HISS predicts that an N vacancy near the interface of SiO2 on Si3N4 (model 2) (a-Si3N4 side, 4.9 Å from interface 2, site with 3 Si nearest neighbors) (remark: one site in one model; a metastable level in HSE06; the glass itself may hold the carrier; not converged with the cell's size; the same calculation in HSE06 missed its lab check) has a defect level (-1/-2) above EV of a-Si3N4 of 4.92 eV.